DFT results

| formula | symmetry | system | functional | cell length a [Å] | unit cell dimension b [Å] | cell length c [Å] | average distance from the impurity site to the 4 nearest atoms [Å] | relative variation of the volume per atom [%] |
|---|---|---|---|---|---|---|---|---|
| Cd<sub>3</sub>Hg<sub>2</sub>S<sub>4</sub>Se | F222, orthorhombic | Zn dopant on a Cd site (site 2 of 2), 1 out of 9 | r2SCAN meta-GGA | 5.913 | 5.914 | 29.57 | 2.358 | -1.712 |